DFT results

crystal & case & theory & remark & indium-115 quadrupolar coupling C_Q [MHz] \\
\hline
a-InGaZnO$_{4}$ (cooling rate 270 K/ps) & In atom (bonded to 6 O at 2.10 to 2.33 Å), quenched, defect-free, sample ID 3 & HSE06 on r2SCAN geometries & such values missed their lab check, which had only other elements; a learned potential made the glass; the sign means little, as η is near 1 & 163 \\